Compound; Space group; Theory; Calculated electronic band gap [eV]
NbZrC2; P4/mmm; DFT-LDA; 0.00